{"compound": "gas-phase dissociative ionization e⁻ + AlMe3(AsH3) → AlMe2(AsH3) + CH3⁺ + 2 e⁻", "method": "CCSD(T)//ωB97X-D3(BJ)", "remark": "not checked against measurements", "thermochemical threshold at 0 K [eV]": 13.37}
{"compound": "originally adsorbate-free Si(100) with buckled dimer rows in p(2×2) order, with 1.7 F nm⁻² added by adsorption", "system": "reaction 1/2 F2(g) → F(surface), cell area 1.18 nm²", "method": "r2SCAN+rVV10", "remark": "this method missed its lab check on metals", "average ΔE of reaction over the coverage range from zero to the present coverage [eV]": -4.86}